crystal & space group & case & functional & remark & result \\
\hline
Ni₂Al₃ & P-3m1, trigonal & Ti_Ni & r²SCAN & not checked against measurements & formation energy relative to the most stable Ti site in the extreme Ni-rich limit, where a native defect has zero formation energy 2.51 eV; formation energy relative to the most stable Ti site in the extreme Al-rich limit, where a native defect has zero formation energy 1.52 eV; relative formation energy of Ti (most stable site = 0) at chemical potentials midway between the two limits 2.01 eV \\
CoSi & P213 & Ti on Si's site & GGA-PBEsol & not checked against measurements & formation energy relative to the most stable Ti site in the extreme Co-rich limit, where a native defect has zero formation energy 0.00 eV; formation energy relative to the most stable Ti site in the extreme Si-rich limit, where a native defect has zero formation energy 0.42 eV; relative formation energy of Ti (most stable site = 0) at chemical potentials midway between the two limits 0.00 eV \\
CuAl2 & I4/mcm & Ti on Al's site & r²SCAN & not checked against measurements & formation energy relative to the most stable Ti site in the extreme Cu-rich limit, where a native defect has zero formation energy 0.00 eV; formation energy relative to the most stable Ti site in the extreme Al-rich limit, where a native defect has zero formation energy 0.00 eV; relative formation energy of Ti (most stable site = 0) at chemical potentials midway between the two limits 0.00 eV \\
Ni₂Si & Pnma, orthorhombic & Ti_Ni, Ni site, Wyckoff 4c, nearest neighbor Si, d_NN = 2.29 Å & r²SCAN & not checked against measurements & formation energy relative to the most stable Ti site in the extreme Ni-rich limit, where a native defect has zero formation energy 1.94 eV; formation energy relative to the most stable Ti site in the extreme Si-rich limit, where a native defect has zero formation energy 0.52 eV; relative formation energy of Ti (most stable site = 0) at chemical potentials midway between the two limits 0.52 eV \\
NiSi₂ & Fm-3m, cubic & Ti_Si & GGA-PBEsol & not checked against measurements; the real crystal may never be dilute in its defects & formation energy relative to the most stable Ti site in the extreme Ni-rich limit, where a native defect has zero formation energy 0.11 eV; formation energy relative to the most stable Ti site in the extreme Si-rich limit, where a native defect has zero formation energy 0.82 eV; relative formation energy of Ti (most stable site = 0) at chemical potentials midway between the two limits 0.46 eV \\